According to PET-OMat-S (machine-learned potential), ordered Cs0.25Rb0.75BaAs0.5Sb0.5 (I4mm, #107) (remark: doubtful: a reported test of magnetic order or of stability may not show what is said of it) has a ΔH_mix relative to Cs2Ba2AsSb (P4mm) and Rb2Ba2AsSb (P4mm) of 1.224 meV/atom.